crystal; space group; system; functional; E_f [eV atom⁻¹]; experiment
tetragonal Li₄UO₅; I4/m, tetragonal; -; GGA-PBEsol; -2.56; formation enthalpy = -2639.4 kJ/mol (298.15 K, solution calorimetry)
tetragonal Fr₂KYCl₆; I4/m, tetragonal; -; r2SCAN+rVV10; -2.53; -
orthorhombic BiMnS₂Cl; Pnma, orthorhombic; -; r²SCAN; -0.91; -
trigonal Cs₂TeO₃; P321, trigonal; -; GGA-PBE; -1.47; -
Mg2SiC2; Ibam; -; HSEsol; 0.14; -
orthorhombic Ir₂S₃; Pbcn, orthorhombic; no spin; GGA-PBE; -0.37; Ir2S3 (Pbcn): formation enthalpy = -234 kJ/mol
hexagonal La₂Y₃Sb₃As; P6₃/mcm, hexagonal; -; r²SCAN; -1.32; -
tetragonal NaTlGa₂S₄; P4/mcc, tetragonal; -; r2SCAN+rVV10; -0.92; -
cubic MoTeS; F-43m, cubic; -; r2SCAN+D4; -0.61; -
tetragonal K₂Mg₄SnSb₂; I4/mmm, tetragonal; -; GGA-PBE; -0.47; -
monoclinic Cs₂Zn₃N₂S; P2₁/m, monoclinic; -; r²SCAN; -0.42; -
Nb3PdH3; P4/mmm; -; r²SCAN; -0.26; -
Na2MgCuH6; Fm-3m; -; r²SCAN; -0.10; -
GeS2; P42/nmc; -; HSEsol; -0.36; GeS2 (phase not stated): formation enthalpy = -125.4 kJ/mol (298 K)
orthorhombic Ag₂FeGeSe₄; Pmn2₁, orthorhombic; -; r²SCAN; -0.27; Ag2FeGeSe4 (phase not stated): formation enthalpy = -221.1 kJ/mol, or -0.2864 eV/atom (298 K, second of two phase regions, EMF of galvanic cells)
rhombohedral Pu₂Pt₃Ga; R-3m, rhombohedral; -; GGA-PBE; -0.83; -
rhombohedral BaAgGe; R32, rhombohedral; -; r²SCAN; -0.45; -
Ba3Fe2O7; P21/m; -; r2SCAN+U; -2.32; -
K3Bi2Br9; P321; -; r2SCAN+rVV10; -1.30; -
rhombohedral TlTaCl₆; R-3, rhombohedral; -; GGA-PBE; -1.35; -
monoclinic Sr₂CoIrO₆; C2/m, monoclinic; -; r2SCAN+U; -2.00; -
O3-NaTiO₂; R-3m, rhombohedral; -; GGA-PBE; -2.44; -
monoclinic Sc₃CNCl₂; P2/m, monoclinic; -; r2SCAN+rVV10; -1.94; -
orthorhombic Mg₃BN₃; Cmcm, orthorhombic; -; r²SCAN; -0.94; -